{"compound": "adsorbate-free α-Al2O3(0001)", "system": "reaction Al(SCH3)* + CH3SH(g) → Al(SCH3)2* + H* (on O) at a top Al atom (originally bonded to 3 O), simulation cell with a 1.37 nm² cross-section parallel to the surface", "method": "rev-vdW-DF2//r2SCAN+rVV10", "remark": "not checked against measurements", "ligand uptake energy (negative = exothermic) [eV]": -1.99}
{"compound": "the reaction MoO2(acac)2* → MoO2(acac)* + acac* on Mo(321)", "system": "acac: acetylacetonate", "method": "harmonic transition-state theory on RPBE//rev-vdW-DF2", "remark": "the barrier may be far too high, as the path may not begin at the reactant's lowest pose; the saddle is mainly another motion than the bond's breaking", "log10 of the forward rate coefficient in s⁻¹ at 200 °C": 0.4, "log10 of the forward rate coefficient in s⁻¹ at 300 °C": 2.6, "log10 of the forward rate coefficient in s⁻¹ at 400 °C": 4.0, "log10 of the reverse reaction rate per site in s⁻¹ at unit coverages and 300 °C": -11.6, "log10 of the reaction probability per incident gas molecule at 300 °C": 0.0}
{"compound": "amorphous In-Ga-Zn oxide (In:Ga:Zn = 1:1:4)", "system": "O atom (bonded to 1 Ga and 3 Zn; 3.00 Å from the defect) at an O vacancy holding one H (charge -1; as H on metal; the missing O was bonded to 2 Ga and 1 Zn; nearest metals Ga at 1.8 Å, Zn at 1.9 Å, Ga at 2.7 Å, Ga at 3.1 Å and Ga at 3.4 Å)", "method": "r2SCAN meta-GGA", "remark": "not checked against measurements; a learned potential made the glass; it may ionize in a larger cell; metals trap two of the electrons, and in HSE06 such forms are almost never as stable as charge +1; without the cell's charged background, about 0.2 eV higher per unit of positive charge; with the core hole its sign may differ", "initial-state ΔBE(O 1s) vs. the O mean in the defect-free film [eV]": -0.04, "initial-state contribution to the O 1s binding energy shift, referenced to the same atom with no defect present [eV]": -0.34}
{"compound": "bare Ru(0001)", "system": "bis(cyclopentadienyl)ruthenium adsorbed on a full inhibitor layer of trimethoxy(propyl)silane (bound by Si(nPr)(OMe)3 → SiC6H15O3* + ½ H2; 1.9 per nm²), less one molecule per cell,, 1.57 nm² cell, gas at 10 Pa", "method": "transition-state theory on rev-vdW-DF2//r2SCAN+rVV10", "remark": "not checked against measurements; it binds more strongly between the inhibitors; rates may be too high at low temperature; with estimated vibrations", "log10 of the fractional coverage of physisorbed or chemisorbed intact molecules in equilibrium with the gas at 250 °C, not counting reactions": -4.5}
{"compound": "single Zn adatom on a free-standing pristine hexagonal SiO2 bilayer", "method": "HSE06+rVV10 on r2SCAN+rVV10 geometries", "remark": "not checked against measurements", "permeation barrier across the sheet, referenced to the landing site [eV]": 1.09}
{"compound": "AbA/BcB/CaC-stacked 3-layer MoS2", "system": "stacking order: bottom → top, anions: uppercase, doping: symmetric dual gate, carrier temperature: 300 K, geometry: fixed", "method": "rev-vdW-DF2 with spin-orbit coupling", "remark": "not checked against measurements; rough if the carriers fill a light pocket", "Fermi level relative to the valence band maximum at a hole density of 3×10¹³ cm⁻² [meV]": -83, "Fermi level relative to the valence band maximum at a hole density of 1×10¹³ cm⁻² [meV]": -16, "Fermi level relative to the valence band maximum at a hole density of 0.3×10¹³ cm⁻² [meV]": 26, "EF − E_CBM at an electron doping of 0.3×10¹³ cm⁻² [meV]": -59, "EF − E_CBM at an electron doping of 1×10¹³ cm⁻² [meV]": -26, "EF − E_CBM at an electron doping of 3×10¹³ cm⁻² [meV]": 10}
{"compound": "germanium", "space_group": "Fd-3m", "system": "interstitial Li at the (111) extrinsic stacking fault, +1 charge state, referenced to its preferred site in the bulk", "method": "PBEsol on rescaled r2SCAN geometries (VASP)", "remark": "not checked against measurements", "site energy ΔE for 4-fold Ge coordination, 0.4 Å from the central plane of the planar defect [eV]": -0.040, "site energy ΔE for 6-fold Ge coordination, 3.3 Å from the central plane of the planar defect [eV]": -0.101}
{"compound": "atomic O adsorbed on bare 4H-SiC(11-20)", "system": "at an adsorbate coverage of 0.93 per square nanometre", "method": "r2SCAN+rVV10", "remark": "a bond of the surface opens", "slab deformation energy [eV]": 3.35, "adsorbate-surface interaction energy E_int at the adsorbed geometry [eV]": -8.87, "ΔEc,nl on adsorption (nonlocal dispersion term) [eV]": -0.12, "ΔZPE_ads [eV]": 0.10, "highest-frequency harmonic mode of the adsorbate [cm⁻¹]": 713}